Simulation summary

1. Pd4GeSi in Pnma: DFT (r2SCAN) Pd–Ge nearest-neighbor distance 2.42 angstrom, Pd–Si nearest-neighbor distance 2.45 angstrom
2. Bi2ZnF11 in Ibam: DFT (r2SCAN) Zn–F nearest-neighbor distance 1.95 angstrom, Bi–F nearest-neighbor distance 2.03 angstrom